Computed values

| compound | symmetry | case | functional | remark | result |
|---|---|---|---|---|---|
| barium strontium zinc fluoride BaSr2ZnF8 | No. 10 | neutral V_{Sr} defect, cell size N_atoms = 36 | r²SCAN | - | net μ_spin per cell 2 Bohr magnetons; maximum site-projected spin moment 0.173 Bohr magnetons |
| zinc-blende SiC | - | Au_{Si} defect, 1-in-27 replacement | r2SCAN+D3(BJ) | doubtful | net μ_spin per cell 0.185 Bohr magnetons; maximum site-projected spin moment 0.023 Bohr magnetons |
| As2Se5 | Fdd2 | Sb substituting for Se (next to 1 As and 1 Se), 1 in 20 | PBEsol | doubtful | net μ_spin per cell 1 Bohr magnetons; maximum site-projected spin moment 0.275 Bohr magnetons |
| Be2H4BNO3F2 | No. 146 | Ge_{B} defect, 1-in-4 replacement | r2SCAN+rVV10 | - | net μ_spin per cell 1 Bohr magnetons; maximum site-projected spin moment 0.149 Bohr magnetons |
| Tl2ReCl6 | Fm-3m | Cd substituting for Tl, 1 in 8 | PBEsol | not the ground state | net μ_spin per cell 11 Bohr magnetons; maximum site-projected spin moment 1.800 Bohr magnetons |
| hafnium tungsten iridium oxide Hf2WIrO8 | No. 65 | neutral V_{Hf} defect, cell size N_atoms = 24 | AM05 | - | net μ_spin per cell 1.954 Bohr magnetons; maximum site-projected spin moment 0.922 Bohr magnetons |
| sodium thallium bismuth iodide Na2TlBiI6 | No. 146 | neutral V_{Na} defect (site 2 of 2), cell size N_atoms = 30 | r²SCAN | doubtful: the moment doesn't fit the electron count, so bands are partly filled on this k-mesh | net μ_spin per cell 0.777 Bohr magnetons; maximum site-projected spin moment 0.144 Bohr magnetons |
| Ba3NbFe2O9 | P-3m1 | neutral Fe vacancy, 30-atom cell | r2SCAN+rVV10 | - | net μ_spin per cell 10 Bohr magnetons; maximum site-projected spin moment 3.051 Bohr magnetons |
| BaSiP2O8 | No. 12 | Br_{O} defect (4-fold site), 1-in-24 replacement | r2SCAN+rVV10 | - | net μ_spin per cell 1 Bohr magnetons; maximum site-projected spin moment 0.202 Bohr magnetons |
| CaGeTe2 | Pm | B substituting for Ge, 1 in 8 | r²SCAN | - | net μ_spin per cell 1 Bohr magnetons; maximum site-projected spin moment 0.417 Bohr magnetons |
| barium vanadium oxide Ba2V2O5 | No. 123 | Ti_{V} defect, 1-in-8 replacement | HSE06 | doubtful: the cells may be in different spin or electronic states, so their differences needn't come from the stated change | net μ_spin per cell 14.13 Bohr magnetons |
| Sr2SnO4 | P42/ncm | Mn substituting for Sn, 1 in 4 | r²SCAN | - | net μ_spin per cell 3 Bohr magnetons; maximum site-projected spin moment 2.769 Bohr magnetons |